With DFT-r2SCAN, we obtain for the (Mg_{Al} + S_{N}) complex in wurtzite aluminum nitride (charge 0, atom: Mg with 4 N at 1.99 to 2.54 Å and 1 S at 2.34 Å, part of the defect) a ground-state partial charge on magnesium from Bader analysis of 1.60 e.
With DFT-r2SCAN, we obtain for the (Mg_{Ga} + V_{P}) complex in cubic gallium(III) phosphide (charge 0, atom: Mg with 3 P at 2.49 to 2.51 Å, part of the defect) (remark: the vacancy's electrons may be shared out unevenly) a ground-state partial charge on magnesium from Bader analysis of 1.51 e.
With DFT-r2SCAN, we obtain for Mg_{Al} in Ru2Al3 (I4/mmm) (the lowest of the inequivalent sites) a Bader charge on Mg of 1.59 e, a local magnetic moment on Mg of 0 μB, a relaxation volume ΔV_rel of 2.9 Å³, a minimum Mg-Ru distance of 2.59 Å and a minimum Mg-Al distance of 2.72 Å.
With DFT-r2SCAN, we obtain for Mg diffusion via vacancies in zirconium monocarbide (Fm-3m) (on Zr's site, paired with a vacancy of Zr) a Bader charge on Mg at the saddle point of 1.65 e, a μ(Mg) at the transition state of 0 μB, a transition-state relaxation volume of 8.4 Å³ and a d_min(Mg-C) at the TS of 2.04 Å.